Calculated properties

## PuAuK2O6 [I4/mmm, no. 139]
r2SCAN+U results
magnitude of the Au quadrupole coupling constant: 37.9 MHz
highest-frequency Au NQR line: 19.0 MHz

## AuIrNi2 [P4/mmm, no. 123]
r2SCAN results
magnitude of the Ir quadrupole coupling constant: 37.8 MHz
highest-frequency Ir NQR line: 18.9 MHz
zz component of the Au electric-field-gradient tensor in its principal axis system: 8.89 ×10²¹ V/m²
EFG asymmetry parameter η at the Au site: 0.00
magnitude of the Au quadrupole coupling constant: 118 MHz
highest-frequency Au NQR line: 58.8 MHz

## Zr3Ir2Au3 [P-62m]
r2SCAN results
magnitude of the Ir quadrupole coupling constant: 501 MHz
highest-frequency Ir NQR line: 251 MHz
zz component of the Au electric-field-gradient tensor in its principal axis system: 27.1 ×10²¹ V/m²
EFG asymmetry parameter η at the Au site: 0.12
magnitude of the Au quadrupole coupling constant: 358 MHz
highest-frequency Au NQR line: 180 MHz

## UAuCsS3 [Cmcm, no. 63]
r2SCAN+rVV10 results
magnitude of the Au quadrupole coupling constant: 237 MHz
highest-frequency Au NQR line: 119 MHz

## Au2Eu [Imma, no. 74]
r2SCAN results
magnitude of the Au quadrupole coupling constant: 271 MHz
highest-frequency Au NQR line: 136 MHz

## AlZnIrCa [Cmc2_1, no. 36]
r2SCAN results
magnitude of the Ir quadrupole coupling constant: 98.1 MHz
highest-frequency Ir NQR line: 51.5 MHz

## RuIrGaAl [Pmmm]
r2SCAN results
magnitude of the Ir quadrupole coupling constant: 232 MHz
highest-frequency Ir NQR line: 118 MHz

## C4H12FNO4Os [Aem2, no. 39]
r2SCAN+rVV10 results
magnitude of the Os quadrupole coupling constant: 164 MHz
highest-frequency Os NQR line: 84.7 MHz

## GaMg2Sr8 [C2/m, no. 12]
r2SCAN results
magnitude of the Ga quadrupole coupling constant: 9.63 MHz
highest-frequency Ga NQR line: 4.84 MHz

## AuRh3La2Sb4 [P-4m2, no. 115]
r2SCAN results
magnitude of the Au quadrupole coupling constant: 101 MHz
highest-frequency Au NQR line: 50.5 MHz

## AuPd9Mn2 [P4/mmm, no. 123]
r2SCAN results
magnitude of the Au quadrupole coupling constant: 22.9 MHz
highest-frequency Au NQR line: 11.4 MHz

## AuCuSe3S [P2_1/m, no. 11]
r2SCAN results
magnitude of the Au quadrupole coupling constant: 340 MHz
highest-frequency Au NQR line: 171 MHz

## HgRbCs2Cl5 [Cmc2_1, no. 36]
r2SCAN+rVV10 results
magnitude of the Hg quadrupole coupling constant: 93.9 MHz
highest-frequency Hg NQR line: 47.6 MHz

## GaIr2Mg [P4/mmm, no. 123]
r2SCAN results
magnitude of the Ir quadrupole coupling constant: 22.9 MHz
highest-frequency Ir NQR line: 11.4 MHz

## Ba2AuZn6Al [C2/m]
r2SCAN results
magnitude of the Au quadrupole coupling constant: 156 MHz
highest-frequency Au NQR line: 86.3 MHz

## Sr6Mg2In [Fmmm]
r2SCAN results
magnitude of the In quadrupole coupling constant: 12.8 MHz
highest-frequency In NQR line: 2.12 MHz